Formula; Space group; System; expt.; Theory; Result
Hf3Fe2Rh; P4/mmm; -; -; r²SCAN; density of states at the Fermi level 0.45 per eV per atom
L12 Mg3In; -; -; -; r²SCAN; "zz component of the Mg electric-field-gradient tensor in its principal axis system -0.15 ×10²¹ V/m²; η of the EFG at Mg 0.00; magnitude of CQ(Mg) 0.729 MHz; highest nuclear quadrupole resonance frequency of magnesium 0.219 MHz; zz component of the In electric-field-gradient tensor in its principal axis system 0.00 ×10²¹ V/m²"
Nd5Ru19P12; P-62m; -; -; r²SCAN; "bare plasma frequency ωpl 1.98 eV; rms Fermi velocity ⟨v_F²⟩^(1/2) 2.30 ×10⁵ m/s; bulk resistivity × electron mean free path 30.8 ×10⁻¹⁶ Ω m²; smallest principal plasma frequency 1.22 eV; maximum plasma frequency 2.96 eV; ρ × λ (best axis) 14.1 ×10⁻¹⁶ Ω m²"
Rh4CuGa5; P4/mmm; -; -; r²SCAN; "mean Bader atomic volume of rhodium 16.3 Å^3; mean Bader atomic volume of copper 12.4 Å^3; mean Bader atomic volume of gallium 11.4 Å^3"
Ta6MoPt; I4/mmm; -; -; r²SCAN; "interband imaginary permittivity ε″ at 3 eV 18; interband imaginary permittivity ε″ at 5 eV 13"
HgMn5Br12; C2/m; -; -; r2SCAN+U+rVV10; "minimum Mn–Br interatomic distance 2.70 Å; minimum Hg–Br interatomic distance 2.81 Å"
NdRuSi2; P21/m; -; -; r²SCAN; "CIELAB lightness L* 72; color coordinate a* -3; b* value 2; chroma C* 3"
Ta2NiPd6; P42/mnm; -; -; r²SCAN; "unscreened free-electron (Drude) plasma energy 3.20 eV; smallest principal Drude plasma energy ħω_p 3.09 eV; lowest plasmon frequency 10.06 eV; solar absorptance at zero transmittance 42 %; luminous transmittance T_lum for a 10 nm thin film 16 %; hyperbolic bandwidth 0.00 eV"
antiperovskite Co3CuN; -; -; -; r²SCAN; "shear modulus 100 GPa; modulus of elasticity 261 GPa; Poisson's ratio 0.30; crystal density 8.19 g/cc; bulk modulus under hydrostatic loading 215 GPa; universal anisotropy 0.56"
GaVO2; C2/m; -; -; r2SCAN+U; "C11 182 GPa; C12 56.5 GPa; C13 93.1 GPa; C22 255 GPa; C23 80.3 GPa; C33 406 GPa"
Hf6VIr5; Cmmm; -; -; r²SCAN; V spin moment magnitude (with SOC) 0.38 μB
Pd(AsF6)Br; P1; -; -; r2SCAN+rVV10; "electron effective mass along the a axis 0.092 mₑ; conduction-band effective mass 8° off the ac-plane normal 19 mₑ; electron effective mass at 3° from the normal to the ab plane 34 mₑ"
Fr2HgF6; Fm-3m; -; -; r²SCAN; "electron effective mass for density of states calculations 8.0 mₑ; effective conduction band density of states (300 K) 5.7e+20 cm^-3; energy distance to the next-lowest conduction band with the same spin orientation 0.00 eV; mh* 22 mₑ; valence band DOS mass 14 mₑ; valence band effective density of states Nv at 300 K 1.3e+21 cm^-3"
SrWF5; C2/c; -; -; r2SCAN+U; "shear modulus 19.2 GPa; modulus of elasticity 52.4 GPa; Poisson's ratio 0.37; crystal density 4.92 g/cc; bulk modulus under hydrostatic loading 66.2 GPa; universal anisotropy 21"
Au7In2SnBi2; C2/m; -; -; r²SCAN; atomic volume 23 Å3/atom
Y6IrI10; P-1; -; -; r2SCAN+rVV10; "valence band effective density of states Nv at 300 K 1e+20 cm^-3; energy offset ΔE to the next same-spin valence band 0.07 eV; absolute energy difference between the majority- and minority-spin VBMs 0.09 eV"
Ba2PbNpO6; C2/m; 237Np Mössbauer parameters; -; r²SCAN; Np IS vs. NpAl2 -60 mm/s
V4Ru5Si; P4/mmm; -; -; r²SCAN; "product of resistivity and electron mean free path along the least favourable axis 23.6 ×10⁻¹⁶ Ω m²; transport spin polarisation 25 %"
Ag2Ga3; Fdd2; -; -; r²SCAN; "hyperbolic bandwidth 0.00 eV; absorptive part ε2 of the interband dielectric function averaged from 800 to 2500 nm 78"
Th3NbN6; Cmc21; -; -; r²SCAN; E_f -1.6 eV per atom
BaZnGa2Sn; Imm2; 119Sn Mössbauer parameters; -; r²SCAN; "Sn IS vs. CaSnO3 or SnO2 2.12 mm/s; quadrupole splitting ΔEQ of Sn 1.27 mm/s; zz component of the Sn electric-field-gradient tensor in its principal axis system -15.0 ×10²¹ V/m²; η of the EFG at Sn 0.35"
BaLaON; Pmc21; -; -; r²SCAN; "c-axis hole mass mh,c 1.0 mₑ; effective hole mass parallel to a 1.4 mₑ; hole effective mass along b 21 mₑ"
Ba3CrS5; P63/mcm; -; -; r2SCAN+rVV10; "logarithmic volume derivative of the magnetic moment 0.25; bulk modulus under hydrostatic loading 49.0 GPa"
Co2MnSn; Fm-3m; -; "Co2MnSn (Fm-3m): saturation magnetisation = 0.993 T (298 K, effective magnetisation, includes small anisotropy contribution; 100 nm film, ferromagnetic resonance)"; r2SCAN + spin-orbit coupling; total spin magnetisation (μ₀M_spin) 1.15 T
RbMnTiCl6; C2/c; -; -; r2SCAN+U+rVV10; "mean Bader atomic volume of rubidium 28.6 Å^3; mean Bader atomic volume of manganese 11.2 Å^3; mean Bader atomic volume of titanium 9.5 Å^3; mean Bader atomic volume of chlorine 31.9 Å^3"
Ir6Be5Si; Immm; -; -; HSE06; calculated electronic band gap 0.0 eV
Sr5RhCl5; C2/m; -; -; HSE06; calculated direct band gap 0.55 eV
Na3Tl3MnCl8; R-3m; -; -; r2SCAN+U+rVV10; "mh* (ab plane) 3.6 mₑ; c-axis hole mass mh,c 0.84 mₑ"
C13H20O4; C2; -; -; r2SCAN+rVV10 shifted to the HSE06 gap; "direct absorption onset at α = 1 μm⁻¹ 6.63 eV; calculated absorption onset energy minus bandgap 0.04 eV; direct absorption onset at α = 10 μm⁻¹ 7.48 eV; direct optical absorption coefficient α at λ = 589 nm 0.00 per μm; limiting efficiency of a 0.5-micrometre-thick solar cell based on the direct absorption spectrum 0.0 %"
K6CdTe4; P63mc; -; -; r2SCAN+rVV10; "zz component of the Cd electric-field-gradient tensor in its principal axis system 0.44 ×10²¹ V/m²; η of the EFG at Cd 0.00"
SrNF; C2/m; -; -; r²SCAN; "electron effective mass for density of states calculations 2.5 mₑ; effective conduction band density of states (300 K) 9.9e+19 cm^-3; energy distance to the next-lowest conduction band with the same spin orientation 0.10 eV; mh* 1.8 mₑ; valence band DOS mass 3.1 mₑ; valence band effective density of states Nv at 300 K 1.4e+20 cm^-3"
BaMg2Ag3; Cmcm; -; -; r²SCAN; "C11 61.8 GPa; C12 31.8 GPa; C13 26.9 GPa; C22 50.8 GPa; C23 31.6 GPa; C33 62.1 GPa"